At the r²SCAN level, orthorhombic V4MoCr3 (space group Pmmm) shows a stiffness coefficient c11 of 302 GPa, a stiffness coefficient c12 of 76.4 GPa, a stiffness coefficient c13 of 57.1 GPa, a stiffness coefficient c22 of 225 GPa, a stiffness coefficient c23 of 113 GPa and a stiffness coefficient c33 of 200 GPa.

According to r2SCAN+rVV10, orthorhombic ordered Hg0.5Zn0.5Se (space group Pmn2_1) has a stiffness coefficient c44 of 16.1 GPa, a stiffness coefficient c55 of 15.4 GPa and a stiffness coefficient c66 of 17.4 GPa.

At the r²SCAN level, YRh4CuGa2 (space group P4/mmm) shows a stiffness coefficient c11 of 274 GPa, a stiffness coefficient c12 of 116 GPa, a stiffness coefficient c13 of 140 GPa, a stiffness coefficient c33 of 252 GPa, a stiffness coefficient c44 of 70.5 GPa and a stiffness coefficient c66 of 64.3 GPa.

At the r²SCAN level, tetragonal CaNi4Al8 (space group I4/mmm) shows a stiffness coefficient c11 of 278 GPa, a stiffness coefficient c12 of 56.3 GPa, a stiffness coefficient c13 of 51.5 GPa, a stiffness coefficient c33 of 260 GPa, a stiffness coefficient c44 of 74.8 GPa and a stiffness coefficient c66 of 86.1 GPa.

At the r2SCAN+rVV10 level, 3R graphite (C) shows a stiffness coefficient c11 of 1104 GPa, a stiffness coefficient c12 of 189 GPa, a stiffness coefficient c13 of -4.5 GPa, a stiffness coefficient c33 of 40.7 GPa, a stiffness coefficient c44 of 5.0 GPa and a stiffness coefficient c14 of 1.6 GPa.

At the r2SCAN+rVV10 level, rhombohedral Y3In3ZrTe8 (space group R-3m) shows a stiffness coefficient c11 of 61.0 GPa, a stiffness coefficient c12 of 13.2 GPa, a stiffness coefficient c13 of 15.7 GPa, a stiffness coefficient c33 of 47.1 GPa, a stiffness coefficient c44 of 27.3 GPa and a stiffness coefficient c14 of -10.5 GPa.

According to r2SCAN+rVV10, tetragonal BeSnSb2 (space group I-42d) has a stiffness coefficient c11 of 87.5 GPa, a stiffness coefficient c12 of 39.1 GPa, a stiffness coefficient c13 of 36.1 GPa, a stiffness coefficient c33 of 86.7 GPa, a stiffness coefficient c44 of 42.2 GPa and a stiffness coefficient c66 of 45.0 GPa.

At the r²SCAN level, monoclinic Fe5Ge2 (space group C2/m) shows a stiffness coefficient c11 of 234 GPa, a stiffness coefficient c12 of 124 GPa, a stiffness coefficient c13 of 90.4 GPa, a stiffness coefficient c22 of 170 GPa, a stiffness coefficient c23 of 139 GPa and a stiffness coefficient c33 of 195 GPa.

At the r²SCAN level, CuSe (space group F-43m) shows a stiffness coefficient c11 of 85.7 GPa, a stiffness coefficient c12 of 73.7 GPa and a stiffness coefficient c44 of 18.5 GPa.

At the r2SCAN+rVV10 level, monoclinic CsKTe5 (space group Cm) shows a stiffness coefficient c44 of 6.4 GPa, a stiffness coefficient c55 of 12.9 GPa, a stiffness coefficient c66 of 13.1 GPa, a stiffness coefficient c15 of -4.8 GPa, a stiffness coefficient c25 of -5.2 GPa and a stiffness coefficient c35 of 4.0 GPa.

According to r²SCAN, triclinic YAg2GaS4 (space group P1) has a stiffness coefficient c11 of 88.0 GPa, a stiffness coefficient c12 of 30.5 GPa, a stiffness coefficient c13 of 34.7 GPa, a stiffness coefficient c22 of 60.4 GPa, a stiffness coefficient c23 of 39.9 GPa and a stiffness coefficient c33 of 83.2 GPa.

At the r2SCAN+rVV10 level, triclinic CdCON2H4Cl2 (space group P-1) shows a stiffness coefficient c11 of 38.5 GPa, a stiffness coefficient c12 of 14.5 GPa, a stiffness coefficient c13 of 13.6 GPa, a stiffness coefficient c22 of 50.1 GPa, a stiffness coefficient c23 of 19.5 GPa and a stiffness coefficient c33 of 33.4 GPa.

At the r²SCAN level, Hf2Ti3Ni2 (space group C2/m) shows a stiffness coefficient c46 of -11.9 GPa.

At the r2SCAN+U level, MnZrF6 (space group R-3) shows a stiffness coefficient c11 of 26.6 GPa, a stiffness coefficient c12 of -17.8 GPa, a stiffness coefficient c13 of 7.9 GPa, a stiffness coefficient c33 of 44.0 GPa, a stiffness coefficient c44 of 23.2 GPa and a stiffness coefficient c14 of -12.5 GPa.

At the r²SCAN level, tetragonal ScTiN2 (space group P4/mmm) shows a stiffness coefficient c11 of 500 GPa, a stiffness coefficient c12 of 131 GPa, a stiffness coefficient c13 of 120 GPa, a stiffness coefficient c33 of 521 GPa, a stiffness coefficient c44 of 195 GPa and a stiffness coefficient c66 of 192 GPa.

At the r²SCAN level, monoclinic Ag2V3TeS6 (space group Pm) shows a stiffness coefficient c11 of 117 GPa, a stiffness coefficient c12 of 37.0 GPa, a stiffness coefficient c13 of 15.5 GPa, a stiffness coefficient c22 of 215 GPa, a stiffness coefficient c23 of 37.5 GPa and a stiffness coefficient c33 of 117 GPa.